formula, symmetry, case, functional, remark, result
orthorhombic Ta5B2P, "Fmmm, no. 69", "substitutional cobalt impurity at the tantalum site (4-fold site), 1-in-20 replacement", r2SCAN, -, energy of substitution 0.69 eV
(100)-oriented tetragonal CoTi2Si2 surface, "P4/mbm, no. 127", 5.9 Å slab, HSE06, -, calculated band gap 0.00 eV
monoclinic Zn8S3Se2Te3, "Pm, no. 6", "neutral tellurium-site vacancy (site 2 of 3), relative to the pure elements, supercell of 32 atoms", r2SCAN, doubtful: it includes the strain energy of another functional's geometry, formation enthalpy 3.11 eV
Zr8Au, I4/mmm, -, EAM (force field), -, lowest zone-centre optic mode frequency (negative when imaginary) 72.98 cm^-1
rhombohedral BaCaCuAl, "R3m, no. 160", "neutral copper-site vacancy, relative to the pure elements, supercell of 28 atoms", r2SCAN+rVV10, -, formation enthalpy 0.93 eV
rhombohedral VIn2AlO6, "R3, no. 146", "neutral antisite vanadium on the indium sublattice (site 2 of 2), relative to the pure elements, supercell of 40 atoms", r2SCAN+rVV10, doubtful: it includes the strain energy of another functional's geometry, formation enthalpy -1.70 eV
(0001)-oriented hexagonal Mg3La surface, "P63/mmc, no. 194", 10.5 Å slab, HSE06, -, E_vac − E_F 3.32 eV
(100)-oriented tetragonal Cs2TiClBr5 surface, "I4mm, no. 107", 14.9 Å slab, HSE06, -, electron affinity χ 4.35 eV